DFT results

CaAg6Ge2 [P4/mmm], +2% biaxial strain in the (001) plane, other dimensions held / r2SCAN / avg. NN distance r_NN: 2.740 Å / shortest Ag–neighbor distance in the first coordination shell: 2.651 Å / maximum first-shell bond length around silver: 3.310 Å
GeSi7 [I-42m] / LDA / lowest q = 0 optical phonon frequency ν_opt (minus sign if imaginary): 127.5 cm-1
Mg2LaTaO6 [R-3], at 5 GPa / r2SCAN / volume change: -2.866 %
Pb3SSe2 [P-3m1], -0.75% biaxial strain in the (0001) plane / PBEsol (remark: without LO-TO splitting) / maximum zone-center phonon frequency (no LO-TO splitting): 203 cm-1